Calculated properties

reaction Ru(EtCp)(dmpd)* + O* → Ru(CH3C(CH)CHC(CH2)CH3)(EtCp)* + OH* on Ru(0001), dmpd: 2,4-dimethylpentadienyl
functional: harmonic transition-state theory on RPBE//rev-vdW-DF2
remark: an adsorbed state has a lower form, perhaps behind a barrier
lg(k$_f$/s⁻¹) at 200 °C, site-normalised, unit coverages: 1.0
lg(k$_f$/s⁻¹) at 300 °C, site-normalised, unit coverages: 3.1
lg(k$_f$/s⁻¹) at 400 °C, site-normalised, unit coverages: 4.6

the reaction BH2OC(CH3)(CHC(CH3)(O))* → BHOC(CH3)(CHC(CH3)(O))* + H* on Mo(110)
functional: harmonic transition-state theory on r2SCAN+rVV10//rev-vdW-DF2
remark: the same calculation in rev-vdW-DF2 missed its lab check on barriers
log₁₀ of the forward rate constant k$_f$ (s⁻¹) at 200 °C: 10.7
log₁₀ of the forward rate constant k$_f$ (s⁻¹) at 300 °C: 11.3
log₁₀ of the forward rate constant k$_f$ (s⁻¹) at 400 °C: 11.8
log10 of the reverse rate coefficient in s⁻¹ per surface site at 300 °C, for unit coverages of the reacting species: 9.1
log10 of the reactive sticking probability at 300 °C: 0.0